Computed values

Task: estimate the DFT-r2SCAN result for the Na$_4$ScAs(001) surface in P4/nmm, no. 129.
Answer: surface formation energy 0.22 J/m^2